Calculations on ordered Al₀.₅Ga₀.₅P (No. 115) with PBEsol (remark: doubtful: it includes the strain energy of another functional's geometry) yield an E_mix (ref. AlP and GaP, both F4̄3m) of 3.808 meV/atom. Calculations on ordered Al₀.₂₅Ga₀.₇₅P (No. 215) with PBE yield an E_mix (ref. AlP and GaP, both F4̄3m) of 2.328 meV/atom.